Calculated properties

gaseous CoCp(NMe3), name: (cyclopentadienyl)(trimethylamine)cobalt | G0W0@ωB97X-D3(BJ)//ωB97X-D3(BJ) (remark: not checked against measurements) | ionisation energy of occupied level 7, counted from the highest, degenerate levels grouped: 7.9 eV | ionisation energy of occupied level 8, counted from the highest, degenerate levels grouped: 8.8 eV | ionisation energy of occupied level 9, counted from the highest, degenerate levels grouped: 9.1 eV | ionisation energy of occupied level 10, counted from the highest, degenerate levels grouped: 10.8 eV | ionisation energy of occupied level 11, counted from the highest, degenerate levels grouped: 11.0 eV | ionisation energy of occupied level 12, counted from the highest, degenerate levels grouped: 12.0 eV
gaseous Ge(NH2), name: amidogermanium | G0W0@ωB97X-D3(BJ)//ωB97X-D3(BJ) (remark: not checked against measurements) | ionisation energy of occupied level 7, counted from the highest, degenerate levels grouped: 16.9 eV | ionisation energy of occupied level 8, counted from the highest, degenerate levels grouped: 26.5 eV
gaseous Y(NH2)(NEtMe)2, name: amidobis(ethylmethylamido)yttrium | G0W0@ωB97X-D3(BJ)//ωB97X-D3(BJ) (remark: not checked against measurements) | ionisation energy of occupied level 7, counted from the highest, degenerate levels grouped: 12.1 eV | ionisation energy of occupied level 8, counted from the highest, degenerate levels grouped: 12.5 eV | ionisation energy of occupied level 9, counted from the highest, degenerate levels grouped: 13.2 eV | ionisation energy of occupied level 10, counted from the highest, degenerate levels grouped: 14.2 eV | ionisation energy of occupied level 11, counted from the highest, degenerate levels grouped: 14.4 eV | ionisation energy of occupied level 12, counted from the highest, degenerate levels grouped: 14.9 eV
gaseous Ru(EtCp)Et(CO), name: carbonyl(ethyl)(ethylcyclopentadienyl)ruthenium | G0W0@ωB97X-D3(BJ)//ωB97X-D3(BJ) (remark: not checked against measurements) | ionisation energy of occupied level 7, counted from the highest, degenerate levels grouped: 12.4 eV | ionisation energy of occupied level 8, counted from the highest, degenerate levels grouped: 12.5 eV | ionisation energy of occupied level 9, counted from the highest, degenerate levels grouped: 12.6 eV | ionisation energy of occupied level 10, counted from the highest, degenerate levels grouped: 13.1 eV | ionisation energy of occupied level 11, counted from the highest, degenerate levels grouped: 13.4 eV | ionisation energy of occupied level 12, counted from the highest, degenerate levels grouped: 13.9 eV
gaseous IrH2Cl2, name: dichlorodihydridoiridium | G0W0@ωB97X-D3(BJ)//ωB97X-D3(BJ) (remark: not checked against measurements) | ionisation energy of occupied level 7, counted from the highest, degenerate levels grouped: 12.0 eV | ionisation energy of occupied level 8, counted from the highest, degenerate levels grouped: 12.0 eV | ionisation energy of occupied level 9, counted from the highest, degenerate levels grouped: 12.2 eV | ionisation energy of occupied level 10, counted from the highest, degenerate levels grouped: 12.4 eV | ionisation energy of occupied level 11, counted from the highest, degenerate levels grouped: 13.4 eV | ionisation energy of occupied level 12, counted from the highest, degenerate levels grouped: 13.7 eV
gaseous HfCp(NMe2)3, name: (cyclopentadienyl)tris(dimethylamido)hafnium | G0W0@ωB97X-D3(BJ)//ωB97X-D3(BJ) (remark: not checked against measurements) | ionisation energy of occupied level 7, counted from the highest, degenerate levels grouped: 12.6 eV | ionisation energy of occupied level 8, counted from the highest, degenerate levels grouped: 13.3 eV | ionisation energy of occupied level 9, counted from the highest, degenerate levels grouped: 13.3 eV | ionisation energy of occupied level 10, counted from the highest, degenerate levels grouped: 13.7 eV | ionisation energy of occupied level 11, counted from the highest, degenerate levels grouped: 14.6 eV | ionisation energy of occupied level 12, counted from the highest, degenerate levels grouped: 15.0 eV
gaseous As(CF3)3, name: tris(trifluoromethyl)arsine | G0W0@ωB97X-D3(BJ)//ωB97X-D3(BJ) | ionisation energy of occupied level 7, counted from the highest, degenerate levels grouped: 17.6 eV | ionisation energy of occupied level 8, counted from the highest, degenerate levels grouped: 19.9 eV
gaseous SiF2(SH), name: difluoro(sulfanyl)silicon | G0W0@ωB97X-D3(BJ)//ωB97X-D3(BJ) (remark: not checked against measurements) | ionisation energy of occupied level 7, counted from the highest, degenerate levels grouped: 15.0 eV | ionisation energy of occupied level 8, counted from the highest, degenerate levels grouped: 15.8 eV | ionisation energy of occupied level 9, counted from the highest, degenerate levels grouped: 16.2 eV | ionisation energy of occupied level 10, counted from the highest, degenerate levels grouped: 16.8 eV | ionisation energy of occupied level 11, counted from the highest, degenerate levels grouped: 17.0 eV | ionisation energy of occupied level 12, counted from the highest, degenerate levels grouped: 17.0 eV
gaseous CoBr3, name: cobalt tribromide | G0W0@ωB97X-D3(BJ)//ωB97X-D3(BJ) (remark: not checked against measurements) | ionisation energy of occupied level 7, counted from the highest, degenerate levels grouped: 11.6 eV | ionisation energy of occupied level 8, counted from the highest, degenerate levels grouped: 11.9 eV | ionisation energy of occupied level 9, counted from the highest, degenerate levels grouped: 12.0 eV | ionisation energy of occupied level 10, counted from the highest, degenerate levels grouped: 12.4 eV | ionisation energy of occupied level 11, counted from the highest, degenerate levels grouped: 12.5 eV | ionisation energy of occupied level 12, counted from the highest, degenerate levels grouped: 13.4 eV
gaseous MoO(OEt), name: ethoxooxomolybdenum | G0W0@ωB97X-D3(BJ)//ωB97X-D3(BJ) (remark: not checked against measurements) | ionisation energy of occupied level 7, counted from the highest, degenerate levels grouped: 11.9 eV | ionisation energy of occupied level 8, counted from the highest, degenerate levels grouped: 12.3 eV | ionisation energy of occupied level 9, counted from the highest, degenerate levels grouped: 12.6 eV | ionisation energy of occupied level 10, counted from the highest, degenerate levels grouped: 12.7 eV | ionisation energy of occupied level 11, counted from the highest, degenerate levels grouped: 12.9 eV | ionisation energy of occupied level 12, counted from the highest, degenerate levels grouped: 13.9 eV
gaseous ZrCpF3, name: (cyclopentadienyl)trifluorozirconium | G0W0@ωB97X-D3(BJ)//ωB97X-D3(BJ) (remark: not checked against measurements) | ionisation energy of occupied level 7, counted from the highest, degenerate levels grouped: 14.9 eV | ionisation energy of occupied level 8, counted from the highest, degenerate levels grouped: 15.3 eV | ionisation energy of occupied level 9, counted from the highest, degenerate levels grouped: 18.4 eV | ionisation energy of occupied level 10, counted from the highest, degenerate levels grouped: 18.9 eV | ionisation energy of occupied level 11, counted from the highest, degenerate levels grouped: 23.4 eV | ionisation energy of occupied level 12, counted from the highest, degenerate levels grouped: 27.9 eV
gaseous NiCp2, name: bis(cyclopentadienyl)nickel | G0W0@ωB97X-D3(BJ)//ωB97X-D3(BJ) (remark: not checked against measurements) | ionisation energy of occupied level 7, counted from the highest, degenerate levels grouped: 10.0 eV | ionisation energy of occupied level 8, counted from the highest, degenerate levels grouped: 10.5 eV | ionisation energy of occupied level 9, counted from the highest, degenerate levels grouped: 11.8 eV | ionisation energy of occupied level 10, counted from the highest, degenerate levels grouped: 12.5 eV | ionisation energy of occupied level 11, counted from the highest, degenerate levels grouped: 12.8 eV | ionisation energy of occupied level 12, counted from the highest, degenerate levels grouped: 13.0 eV
gaseous Co(vtms)(CO)2(NO), name: dicarbonyl(nitrosyl)(vinyltrimethylsilane)cobalt | G0W0@ωB97X-D3(BJ)//ωB97X-D3(BJ) (remark: not checked against measurements; spin-contaminated) | ionisation energy of occupied level 7, counted from the highest, degenerate levels grouped: 9.7 eV | ionisation energy of occupied level 8, counted from the highest, degenerate levels grouped: 10.4 eV | ionisation energy of occupied level 9, counted from the highest, degenerate levels grouped: 10.6 eV | ionisation energy of occupied level 10, counted from the highest, degenerate levels grouped: 10.6 eV | ionisation energy of occupied level 11, counted from the highest, degenerate levels grouped: 10.6 eV | ionisation energy of occupied level 12, counted from the highest, degenerate levels grouped: 11.0 eV
gaseous GeEt4, name: tetraethylgermane | G0W0@ωB97X-D3(BJ)//ωB97X-D3(BJ) | ionisation energy of occupied level 7, counted from the highest, degenerate levels grouped: 14.4 eV | ionisation energy of occupied level 8, counted from the highest, degenerate levels grouped: 14.6 eV | ionisation energy of occupied level 9, counted from the highest, degenerate levels grouped: 15.4 eV | ionisation energy of occupied level 10, counted from the highest, degenerate levels grouped: 16.1 eV | ionisation energy of occupied level 11, counted from the highest, degenerate levels grouped: 19.9 eV
gaseous TaI3, name: tantalum triiodide | G0W0@ωB97X-D3(BJ)//ωB97X-D3(BJ) (remark: not checked against measurements; a ground state's spin is unsure) | ionisation energy of occupied level 7, counted from the highest, degenerate levels grouped: 10.7 eV | ionisation energy of occupied level 8, counted from the highest, degenerate levels grouped: 11.3 eV | ionisation energy of occupied level 9, counted from the highest, degenerate levels grouped: 12.5 eV | ionisation energy of occupied level 10, counted from the highest, degenerate levels grouped: 20.9 eV | ionisation energy of occupied level 11, counted from the highest, degenerate levels grouped: 21.4 eV
gaseous Co(CO)(NO)(N2), name: carbonyl(dinitrogen)(nitrosyl)cobalt | G0W0@ωB97X-D3(BJ)//ωB97X-D3(BJ) (remark: not checked against measurements; spin-contaminated) | ionisation energy of occupied level 7, counted from the highest, degenerate levels grouped: 9.5 eV | ionisation energy of occupied level 8, counted from the highest, degenerate levels grouped: 10.1 eV | ionisation energy of occupied level 9, counted from the highest, degenerate levels grouped: 14.3 eV | ionisation energy of occupied level 10, counted from the highest, degenerate levels grouped: 14.4 eV | ionisation energy of occupied level 11, counted from the highest, degenerate levels grouped: 15.4 eV | ionisation energy of occupied level 12, counted from the highest, degenerate levels grouped: 15.5 eV
gaseous LuMe3, name: trimethyllutetium | G0W0@ωB97X-D3(BJ)//ωB97X-D3(BJ) (remark: not checked against measurements) | ionisation energy of occupied level 7, counted from the highest, degenerate levels grouped: 15.6 eV | ionisation energy of occupied level 8, counted from the highest, degenerate levels grouped: 20.9 eV | ionisation energy of occupied level 9, counted from the highest, degenerate levels grouped: 35.6 eV
gaseous Rh(O)H, name: hydridooxorhodium | G0W0@ωB97X-D3(BJ)//ωB97X-D3(BJ) (remark: not checked against measurements) | ionisation energy of occupied level 7, counted from the highest, degenerate levels grouped: 12.7 eV | ionisation energy of occupied level 8, counted from the highest, degenerate levels grouped: 12.9 eV | ionisation energy of occupied level 9, counted from the highest, degenerate levels grouped: 13.9 eV | ionisation energy of occupied level 10, counted from the highest, degenerate levels grouped: 14.4 eV | ionisation energy of occupied level 11, counted from the highest, degenerate levels grouped: 14.4 eV | ionisation energy of occupied level 12, counted from the highest, degenerate levels grouped: 14.8 eV
gaseous CoCl2(tmeda), name: dichloro(tetramethylethylenediamine)cobalt | G0W0@ωB97X-D3(BJ)//ωB97X-D3(BJ) (remark: not checked against measurements) | ionisation energy of occupied level 7, counted from the highest, degenerate levels grouped: 10.1 eV | ionisation energy of occupied level 8, counted from the highest, degenerate levels grouped: 10.3 eV | ionisation energy of occupied level 9, counted from the highest, degenerate levels grouped: 10.4 eV | ionisation energy of occupied level 10, counted from the highest, degenerate levels grouped: 10.4 eV | ionisation energy of occupied level 11, counted from the highest, degenerate levels grouped: 10.5 eV | ionisation energy of occupied level 12, counted from the highest, degenerate levels grouped: 10.8 eV
gaseous MnMe, name: methylmanganese | G0W0@ωB97X-D3(BJ)//ωB97X-D3(BJ) (remark: not checked against measurements; a ground state's spin is unsure) | ionisation energy of occupied level 7, counted from the highest, degenerate levels grouped: 13.5 eV | ionisation energy of occupied level 8, counted from the highest, degenerate levels grouped: 13.8 eV | ionisation energy of occupied level 9, counted from the highest, degenerate levels grouped: 21.1 eV
gaseous HNiPr2, name: diisopropylamine | G0W0@ωB97X-D3(BJ)//ωB97X-D3(BJ) | ionisation energy of occupied level 7, counted from the highest, degenerate levels grouped: 13.8 eV | ionisation energy of occupied level 8, counted from the highest, degenerate levels grouped: 14.1 eV | ionisation energy of occupied level 9, counted from the highest, degenerate levels grouped: 15.1 eV | ionisation energy of occupied level 10, counted from the highest, degenerate levels grouped: 15.6 eV | ionisation energy of occupied level 11, counted from the highest, degenerate levels grouped: 15.8 eV | ionisation energy of occupied level 12, counted from the highest, degenerate levels grouped: 16.6 eV
gaseous CrOCl3, name: trichlorooxochromium | G0W0@ωB97X-D3(BJ)//ωB97X-D3(BJ) (remark: not checked against measurements) | ionisation energy of occupied level 7, counted from the highest, degenerate levels grouped: 13.5 eV | ionisation energy of occupied level 8, counted from the highest, degenerate levels grouped: 13.8 eV | ionisation energy of occupied level 9, counted from the highest, degenerate levels grouped: 14.3 eV | ionisation energy of occupied level 10, counted from the highest, degenerate levels grouped: 14.4 eV | ionisation energy of occupied level 11, counted from the highest, degenerate levels grouped: 14.5 eV | ionisation energy of occupied level 12, counted from the highest, degenerate levels grouped: 15.4 eV
gaseous RuBr, name: ruthenium monobromide | G0W0@ωB97X-D3(BJ)//ωB97X-D3(BJ) (remark: not checked against measurements) | ionisation energy of occupied level 7, counted from the highest, degenerate levels grouped: 11.9 eV | ionisation energy of occupied level 8, counted from the highest, degenerate levels grouped: 22.4 eV
gaseous Ga(MeCp)Me, name: methyl(methylcyclopentadienyl)gallium | G0W0@ωB97X-D3(BJ)//ωB97X-D3(BJ) (remark: not checked against measurements) | ionisation energy of occupied level 7, counted from the highest, degenerate levels grouped: 12.4 eV | ionisation energy of occupied level 8, counted from the highest, degenerate levels grouped: 12.7 eV | ionisation energy of occupied level 9, counted from the highest, degenerate levels grouped: 13.3 eV | ionisation energy of occupied level 10, counted from the highest, degenerate levels grouped: 13.8 eV | ionisation energy of occupied level 11, counted from the highest, degenerate levels grouped: 14.0 eV | ionisation energy of occupied level 12, counted from the highest, degenerate levels grouped: 14.6 eV
gaseous Ni(OMe), name: methoxonickel | G0W0@ωB97X-D3(BJ)//ωB97X-D3(BJ) (remark: not checked against measurements) | ionisation energy of occupied level 7, counted from the highest, degenerate levels grouped: 9.3 eV | ionisation energy of occupied level 8, counted from the highest, degenerate levels grouped: 9.5 eV | ionisation energy of occupied level 9, counted from the highest, degenerate levels grouped: 9.9 eV | ionisation energy of occupied level 10, counted from the highest, degenerate levels grouped: 10.3 eV | ionisation energy of occupied level 11, counted from the highest, degenerate levels grouped: 10.9 eV | ionisation energy of occupied level 12, counted from the highest, degenerate levels grouped: 11.7 eV
gaseous Mo(C6H6)2, name: bis(benzene)molybdenum | G0W0@ωB97X-D3(BJ)//ωB97X-D3(BJ) (remark: not checked against measurements) | ionisation energy of occupied level 7, counted from the highest, degenerate levels grouped: 13.1 eV | ionisation energy of occupied level 8, counted from the highest, degenerate levels grouped: 14.6 eV | ionisation energy of occupied level 9, counted from the highest, degenerate levels grouped: 14.6 eV | ionisation energy of occupied level 10, counted from the highest, degenerate levels grouped: 15.7 eV | ionisation energy of occupied level 11, counted from the highest, degenerate levels grouped: 17.1 eV | ionisation energy of occupied level 12, counted from the highest, degenerate levels grouped: 17.5 eV
gaseous SiF3(O2CH), name: trifluoro(formato)silane | G0W0@ωB97X-D3(BJ)//ωB97X-D3(BJ) | ionisation energy of occupied level 7, counted from the highest, degenerate levels grouped: 17.3 eV | ionisation energy of occupied level 8, counted from the highest, degenerate levels grouped: 17.9 eV | ionisation energy of occupied level 9, counted from the highest, degenerate levels grouped: 18.8 eV | ionisation energy of occupied level 10, counted from the highest, degenerate levels grouped: 19.3 eV
gaseous GeF(NH2), name: amidofluorogermanium | G0W0@ωB97X-D3(BJ)//ωB97X-D3(BJ) (remark: not checked against measurements) | ionisation energy of occupied level 7, counted from the highest, degenerate levels grouped: 26.9 eV | ionisation energy of occupied level 8, counted from the highest, degenerate levels grouped: 35.2 eV
gaseous ReCl3, name: rhenium trichloride | G0W0@ωB97X-D3(BJ)//ωB97X-D3(BJ) (remark: not checked against measurements) | ionisation energy of occupied level 7, counted from the highest, degenerate levels grouped: 12.2 eV | ionisation energy of occupied level 8, counted from the highest, degenerate levels grouped: 12.7 eV | ionisation energy of occupied level 9, counted from the highest, degenerate levels grouped: 13.1 eV | ionisation energy of occupied level 10, counted from the highest, degenerate levels grouped: 13.3 eV | ionisation energy of occupied level 11, counted from the highest, degenerate levels grouped: 13.8 eV | ionisation energy of occupied level 12, counted from the highest, degenerate levels grouped: 13.8 eV
gaseous GeCl3(NH2), name: aminotrichlorogermane | G0W0@ωB97X-D3(BJ)//ωB97X-D3(BJ) | ionisation energy of occupied level 7, counted from the highest, degenerate levels grouped: 15.1 eV | ionisation energy of occupied level 8, counted from the highest, degenerate levels grouped: 17.7 eV | ionisation energy of occupied level 9, counted from the highest, degenerate levels grouped: 18.6 eV
gaseous PtI3, name: platinum triiodide | G0W0@ωB97X-D3(BJ)//ωB97X-D3(BJ) (remark: not checked against measurements) | ionisation energy of occupied level 7, counted from the highest, degenerate levels grouped: 10.1 eV | ionisation energy of occupied level 8, counted from the highest, degenerate levels grouped: 10.2 eV | ionisation energy of occupied level 9, counted from the highest, degenerate levels grouped: 10.4 eV | ionisation energy of occupied level 10, counted from the highest, degenerate levels grouped: 10.7 eV | ionisation energy of occupied level 11, counted from the highest, degenerate levels grouped: 11.1 eV | ionisation energy of occupied level 12, counted from the highest, degenerate levels grouped: 11.8 eV
gaseous Ta(O)Me3, name: trimethyloxotantalum | G0W0@ωB97X-D3(BJ)//ωB97X-D3(BJ) (remark: not checked against measurements) | ionisation energy of occupied level 7, counted from the highest, degenerate levels grouped: 22.0 eV | ionisation energy of occupied level 8, counted from the highest, degenerate levels grouped: 26.8 eV